Calculated properties

| Compound | Space group | Case | experiment | Method | Result |
|---|---|---|---|---|---|
| zinc-blende AlP | F-43m | +1% biaxial strain in the (110) plane | unstrained AlP (zincblende, F-43m): electron mobility 80 cm²/(V s) (300 K, intrinsic) | PBEsol on HSE06 bands with spin–orbit coupling | direction-averaged μe at 300 K 525.8 cm²/(V s); mean mobility of electrons parallel to the strained plane at T = 300 K 554.6 cm²/(V s); μe,⊥(300 K) along the strain-plane normal 468.3 cm²/(V s); orientation-averaged mobility of holes at 300 K 188.2 cm²/(V s); average hole mobility in the strained plane at 300 K 87.15 cm²/(V s); μh,⊥ (⊥ to strained plane, T = 300 K) 390.4 cm²/(V s) |
| InAuTi | F-43m | - | - | PBEsol on HSE06 bands with spin–orbit coupling | direction-averaged μe at 300 K 259.9 cm²/(V s) |
| GaS | R3m | +1.5% biaxial strain in the (0001) plane | GaS (P63/mmc): hole mobility 5 cm²/(V s) (single crystal, 298 K, Hall mobility, p-type, under illumination, photo-Hall effect); unstrained GaS (P63/mmc): electron mobility 12 cm²/(V s) (Hall mobility) | PBEsol on HSE06 bands with spin–orbit coupling | direction-averaged μe at 300 K 90.94 cm²/(V s); mean mobility of electrons parallel to the strained plane at T = 300 K 97.25 cm²/(V s); μe,⊥(300 K) along the strain-plane normal 78.31 cm²/(V s); orientation-averaged mobility of holes at 300 K 75.65 cm²/(V s); average hole mobility in the strained plane at 300 K 26.86 cm²/(V s); μh,⊥ (⊥ to strained plane, T = 300 K) 173.2 cm²/(V s) |
| Y2CS | R3m | -1.5% biaxial strain in the (11-20) plane | - | PBEsol on HSE06 bands with spin–orbit coupling | direction-averaged μe at 300 K 389.1 cm²/(V s); mean mobility of electrons parallel to the strained plane at T = 300 K 358.4 cm²/(V s); μe,⊥(300 K) along the strain-plane normal 450.4 cm²/(V s) |
| ScGa2AlN4 | Cmmm | +1% biaxial strain in the (010) plane | - | PBEsol on HSE06 bands with spin–orbit coupling | direction-averaged μe at 300 K 713.8 cm²/(V s); mean mobility of electrons parallel to the strained plane at T = 300 K 659.5 cm²/(V s); μe,⊥(300 K) along the strain-plane normal 822.4 cm²/(V s) |
| AlIn2N3 | P-3m1 | -0.8% biaxial strain in the (0001) plane | - | PBEsol on HSE06 bands with spin–orbit coupling | direction-averaged μe at 300 K 1361 cm²/(V s); mean mobility of electrons parallel to the strained plane at T = 300 K 1308 cm²/(V s); μe,⊥(300 K) along the strain-plane normal 1467 cm²/(V s); orientation-averaged mobility of holes at 300 K 49.63 cm²/(V s); average hole mobility in the strained plane at 300 K 40.24 cm²/(V s); μh,⊥ (⊥ to strained plane, T = 300 K) 68.39 cm²/(V s) |
| Cd2BaO3 | P-3m1 | - | - | PBEsol on HSE06 bands with spin–orbit coupling | direction-averaged μe at 300 K 204.4 cm²/(V s); basal-plane electron mobility at 300 K 219.8 cm²/(V s); c-axis electron mobility at 300 K 173.4 cm²/(V s) |
| Ga3P2As | I-4m2 | -2% biaxial strain in the (001) plane | - | PBEsol on HSE06 bands with spin–orbit coupling | direction-averaged μe at 300 K 379.9 cm²/(V s); mean mobility of electrons parallel to the strained plane at T = 300 K 318.9 cm²/(V s); μe,⊥(300 K) along the strain-plane normal 501.9 cm²/(V s); orientation-averaged mobility of holes at 300 K 607.0 cm²/(V s); average hole mobility in the strained plane at 300 K 670.5 cm²/(V s); μh,⊥ (⊥ to strained plane, T = 300 K) 479.9 cm²/(V s) |
| LiScPtSi | F-43m | - | - | PBEsol on HSE06 bands with spin–orbit coupling | direction-averaged μe at 300 K 33.94 cm²/(V s); mean mobility of electrons parallel to the strained plane at T = 300 K 33.94 cm²/(V s); μe,⊥(300 K) along the strain-plane normal 33.94 cm²/(V s) |
| Cd2SSe | R3m | +1.5% biaxial strain in the (0001) plane | - | PBEsol on HSE06 bands with spin–orbit coupling | direction-averaged μe at 300 K 525.2 cm²/(V s); mean mobility of electrons parallel to the strained plane at T = 300 K 535.0 cm²/(V s); μe,⊥(300 K) along the strain-plane normal 505.7 cm²/(V s); orientation-averaged mobility of holes at 300 K 40.33 cm²/(V s); average hole mobility in the strained plane at 300 K 50.76 cm²/(V s); μh,⊥ (⊥ to strained plane, T = 300 K) 19.47 cm²/(V s) |
| InN | - | -1.5% uniaxial strain along [1-100] | unstrained InN (wurtzite, P63mc): electron mobility 3200 cm²/(V s), hole mobility 30 cm²/(V s) (300 K) | PBEsol on HSE06 bands with spin–orbit coupling | direction-averaged μe at 300 K 5492 cm²/(V s); μe along the stress axis at 300 K 5390 cm²/(V s); μn (⊥ stress, avg., 300 K) 5542 cm²/(V s); orientation-averaged mobility of holes at 300 K 96.04 cm²/(V s); hole mobility along the stress direction at 300 K 184.6 cm²/(V s); average hole mobility perpendicular to the stress at 300 K 51.76 cm²/(V s) |
| AlGaSc2N4 | P2/m | +1% uniaxial strain along [100] | - | PBEsol on HSE06 bands with spin–orbit coupling | direction-averaged μe at 300 K 303.3 cm²/(V s); μe along the stress axis at 300 K 314.7 cm²/(V s); μn (⊥ stress, avg., 300 K) 297.7 cm²/(V s); orientation-averaged mobility of holes at 300 K 157.5 cm²/(V s); hole mobility along the stress direction at 300 K 319.2 cm²/(V s); average hole mobility perpendicular to the stress at 300 K 76.67 cm²/(V s) |